Calculated properties

Task: estimate the OFR2 result for Sn3Ge2C [I-4m2] (-2% uniaxial strain along [001]).
Answer: density of electronic states g(E) within roughly 0.2 eV on either side of the Fermi level 0.130 states/eV per atom

Q: What does vdW-DF-cx give for rhombohedral HfSn2Se6 (hafnium tin selenide) [R-3, rhombohedral] (uniaxial strain ε = +3.6% along [11-20])?
A: The density of electronic states g(E) within roughly 0.2 eV on either side of the Fermi level is 0.162 states/eV per atom.